Computed values

1. ordered Ga0.75Al0.25As0.25Sb0.75 (space group Pmm2): mBEEF formation enthalpy -0.27 eV atom⁻¹